DFT results

At the GLLB-SC level, Ba1 H1 I1 S1 (R3m) shows a calculated ΔEg (smallest vertical gap minus band gap, GLLB-SC) of 0.00 eV.